{"formula": "dried amorphous SiO2, with strained, exposed Si and 1.4 free OH per nm²", "case": "reaction O-H* + HfCl4 → O-HfCl3* + HCl at a full inhibitor layer of butanethiol (bound by BuSH → C4H9S* + H*; 0.7 per nm²), 1.45 nm² cell, gas at 10 Pa", "xc": "transition-state theory on r2SCAN+rVV10", "remark": "not checked against measurements; one patch of a glass that a learned potential made; the slab has a lower form; with estimated vibrations", "log10(net TOF / s⁻¹) at 150 °C, without competing reactions": 3.0, "log10(net TOF / s⁻¹) at 250 °C, without competing reactions": 2.4, "log10(net TOF / s⁻¹) at 350 °C, without competing reactions": 1.9}
{"formula": "a-Si₃N₄ with 4.3 NH₂/nm² and 4.3 NH/nm²", "case": "reaction N-H* + Mo(NMe2)4 → N-Mo(NMe2)3* + HNMe2 (Mo(NMe2)4 = tetrakis(dimethylamido)molybdenum) at a full inhibitor layer of acetic acid (bound by AcOH + NH2* → C2H3O2* + NH3; 4.3 per nm²), in-plane cell area 1.16 nm², pressure of the gas 10 Pa", "xc": "transition-state theory on HSE06-D3(BJ)//r2SCAN+rVV10", "remark": "not checked against measurements; its edge-sharing tetrahedra may be unusually reactive; its electronic state is in doubt; one patch of a glass that a learned potential made; the slab has a lower form; with estimated vibrations", "log10(net TOF / s⁻¹) at 150 °C, without competing reactions": -20.0, "log10(net TOF / s⁻¹) at 250 °C, without competing reactions": -16.7, "log10(net TOF / s⁻¹) at 350 °C, without competing reactions": -14.5}
{"formula": "bare Ru(0001)", "case": "reaction Hf(NMe2)4 → C8H23HfN4* + H* (by C-H scission; Hf(NMe2)4 = tetrakis(dimethylamido)hafnium) at a full inhibitor layer of C6H6 (bound by C6H6 → C6H6*; 2.5 per nm²), less one molecule per cell,, 1.57 nm² cell, gas at 10 Pa", "xc": "transition-state theory on optB88-vdW//r2SCAN+rVV10", "remark": "not checked against measurements; an unconfirmed saddle; assumes that the H is carried off; no path to this product was searched; the inhibitors move aside, over an unknown barrier; with estimated vibrations", "log10(net TOF / s⁻¹) at 150 °C, without competing reactions": -2.1, "log10(net TOF / s⁻¹) at 250 °C, without competing reactions": -2.9, "log10(net TOF / s⁻¹) at 350 °C, without competing reactions": -3.5}